Computed values

Task: estimate the HSE06 result for a pair made of an Al dopant on a Zn site and a Li dopant on a Zn site in monoclinic indium gallium zinc oxide InGaZnO<sub>4</sub> (space group P2/m) (Ga and Zn ordered in rows, charge +1, spin 1/2, about C1 symmetry, nucleus: Li with 4 O at 1.92 to 2.04 Å, part of the defect, 2.01 Å from the atom with the most spin).
Answer: isotropic ⁷Li hyperfine coupling a -3.15 MHz, axial ⁷Li hyperfine coupling b (A∥ = a + 2b) 2.63 MHz, quadrupole coupling eQVzz/h of ⁷Li -0.14 MHz, net spin on the atom (in its Voronoi cell) -0.004 electrons and net p spin on the atom (in its PAW sphere) -0.001 electrons

Task: estimate the PBEsol on HSE06 geometries result for a pair made of a Li dopant on an Al site and a N-site vacancy in wurtzite AlN (space group P6<sub>3</sub>mc) (charge -2, spin 1/2, about Cs symmetry, nucleus: Li with 3 N at 1.98 to 2.02 Å, part of the defect, 3.14 Å from the atom with the most spin).
Answer: isotropic ⁷Li hyperfine coupling a -0.26 MHz, axial ⁷Li hyperfine coupling b (A∥ = a + 2b) 0.58 MHz, quadrupole coupling eQVzz/h of ⁷Li -0.26 MHz and net spin on the atom (in its Voronoi cell) 0.021 electrons

Q: What does r2SCAN on HSE06 geometries give for In on Ga's site next to Li on Ga's site in wurtzite GaN (space group P63mc) (charge -1, spin 1/2, about Cs symmetry, nucleus: Li with 4 N at 1.95 to 2.36 Å, part of the defect, 2.36 Å from the atom with the most spin)?
A: The isotropic ⁷Li hyperfine coupling a is -7.86 MHz, the axial ⁷Li hyperfine coupling b (A∥ = a + 2b) is 2.31 MHz, the quadrupole coupling eQVzz/h of ⁷Li is -0.38 MHz and the net spin on the atom (in its Voronoi cell) is 0.016 electrons.

Task: estimate the DD-PBE0 on HSE06 geometries result for a pair made of a Li dopant on a Ga site and an O-site vacancy in monoclinic Ga<sub>2</sub>O<sub>3</sub> (charge -1, spin 1/2, on the O site with 3 Ga at a mean 1.91 Å and the Ga site with 6 O at a mean 2.00 Å, about C1 symmetry, nucleus: Li with 5 O at 1.93 to 2.25 Å, part of the defect, 3.45 Å from the atom with the most spin) (remark: this charge is never the stable one).
Answer: isotropic ⁷Li hyperfine coupling a 0.49 MHz, axial ⁷Li hyperfine coupling b (A∥ = a + 2b) 1.11 MHz, quadrupole coupling eQVzz/h of ⁷Li -0.17 MHz and net spin on the atom (in its Voronoi cell) 0.034 electrons

Task: estimate the DD-PBE0 on HSE06 geometries result for a Li substitutional in cubic diamond (C) (charge -2, spin 1/2, about C3v symmetry, nucleus: Li with 7 C at 1.70 to 2.40 Å, part of the defect, 1.86 Å from the atom with the most spin).
Answer: isotropic ⁷Li hyperfine coupling a 19.7 MHz, axial ⁷Li hyperfine coupling b (A∥ = a + 2b) 5.95 MHz, quadrupole coupling eQVzz/h of ⁷Li -0.61 MHz and net spin on the atom (in its Voronoi cell) 0.084 electrons